Q: What does HISS give for an F-decorated N dangling bond with two Si neighbours near the interface of Si3N4 on the polar surfaces of GaN (2.5 Å inside the a-Si3N4 layer, measured from interface 2 with the N-face (000-1) of GaN) (remark: one site in one model; the site was built around H, so may be tight; a lower structure may be missing; the passivant doesn't stay bonded at the defect; the defect moves or rebonds away from this site; not checked against measurements)?
A: The ΔE_rxn for passivation at EF = (EC + EV)/2 of GaN (molecular F2 reservoir, negative = exothermic) is -5.51 eV and the passivation energy ΔE_pass with HF as precursor and 1/2 H2 as by-product (negative = exothermic), EF at midgap of GaN is -2.47 eV.

Q: What does DFT-HSE06 give for V_O + F near the interface of amorphous Al2O3 on beta-Ga2O3(-201) (0.7 Å deep in a-Al2O3, measured from interface 2) (remark: one site in one model; a lower structure may be missing; not checked against measurements)?
A: The passivation reaction energy (negative if exothermic) exchanging atoms with F2 molecules (Fermi level at mid-gap of β-Ga2O3) is -3.70 eV and the passivation reaction energy (negative if exothermic) from HF, releasing 1/2 H2 (Fermi level at mid-gap of β-Ga2O3) is -0.80 eV.